Simulation summary

Compound, Symmetry, Functional, Plasma energy [eV], "vF,rms [×10⁵ m/s]", Interconnect figure of merit ρλ [×10⁻¹⁶ Ω m²], Lowest plasma frequency ωp [eV], Maximum Drude plasma frequency [eV], Product of resistivity and electron mean free path along the most favourable axis [×10⁻¹⁶ Ω m²]
Nb2SnC, "C2/m, No. 12", DFT-r2SCAN, 5.28, 6.06, 11.6, 4.37, 5.84, 9.87